DFT results

Mo(110) surface with a 1/2 ML (2×1) oxygen overlayer in threefold sites, S atom (bonded to H and C, and to Mo of the surface) of intact adsorbed BuSH, coverage 0.89 per nm² | r2SCAN+rVV10 (remark: at best metastable, as a reacted form is lower) | S-H bond distance: 1.35 angstrom | S-C bond distance: 1.83 angstrom | length of the S-Mo bond to the substrate: 2.59 angstrom | height above the topmost non-hydrogen atom of the adsorbate-free surface: 1.4 angstrom